[Fe(C4H5O6)(H2O)4]+ in water (octahedral, quintet, ligand bound by 1 alcohol OH and 1 carboxyl O, protonated at alcohol O, carboxyl O and coordinated alcohol O; ligand, in any protonation state: L-tartrate) was studied in B3LYP-D4/C-PCM with 12 explicit outer waters, where its avg. d(Fe–O_carboxyl) equals 2.090 Å, its d_mean(Fe–OH_alc) equals 2.174 Å, its average Fe–OH₂ bond length equals 2.185 Å, its number of solute–H···OH₂ hydrogen bonds to the outer waters equals 9 and its number of solute–outer water hydrogen bonds with the solute as acceptor equals 6.